Task: estimate the PBEsol+D3 result for Cs2GeP2 (Ibam) ((100)-plane biaxial strain: -2.4%).
Answer: volume 31.2 Å³/atom

Task: estimate the OFR2 result for Mg2Si2PSbAs2 (C2).
Answer: volume 23.9 Å³/atom

Task: estimate the PBEsol result for Rb2KTlI4 (P2/m).
Answer: elastic Debye temperature 109.2 K

Q: What does MS-PBEl give for TiIrRhAl6 (P4mm)?
A: The density of states within about 0.2 eV of the Fermi level is 0.545 states/eV per atom.

Q: What does r2SCAN give for ZrAu2Zn (P4/mmm) (remark: doubtful)?
A: The Drude plasma energy (along c) is 5.186 eV.

Q: What does r2SCAN give for Cd2Ag3 (Immm)?
A: The density is 9.892 g/cm³, the mean distance to the nearest neighbour is 2.934 Å, the lattice constant a is 3.013 Å, the lattice constant b is 4.084 Å, the lattice constant c is 14.96 Å and the mean distance from the Cd site to its 12 nearest neighbours is 2.969 Å.

Task: estimate the PET-OMAD-S (machine-learned potential) result for SrScSb (P4/nmm) (remark: without LO-TO splitting).
Answer: highest zone-center phonon 231 cm-1

Task: estimate the HSE06 result for Zr2InB2 (Cmmm).
Answer: formation energy -0.76 eV/atom